DFT results

Nb3Sc [No. 10] was studied in DFT (PBE), where its computed band gap equals 0.00 eV.